Compound  Case  Functional  Remark  ΔE‡ (from the adsorbed state) [eV]  ΔE‡ relative to the separated reactants [eV]  Reaction energy from the separated reactants to the adsorbed products [eV]
bare TiN(100)  reaction C4H3S* + H2 → thiophene + H* at a full inhibitor layer of thiophene (bound by thiophene → C4H3S* + ½ H2; 3.9 per nm²), 1.78 nm² cell  r2SCAN+rVV10  this method missed its lab check on layers' densities and losses  0.64  0.41  -0.23